Simulation summary

Compound; System; Functional; Remark; Baseline mean ICOHP per surviving O–Hf back bond, prior to modification, surface O that goes on to bond 1 added H [eV]; Final-state average ICOHP of the unbroken back bonds to Hf of surface O atoms having 1 added H neighbors [eV]
initially bare amorphous HfO2, after adsorbing 5.0 HCl per nm²; 1.20 nm² cell; r2SCAN+rVV10; "a rebuilt layer, which a real surface needn't reach; from a provisional projection; one patch of a glass that a learned potential made"; -5.46; -3.33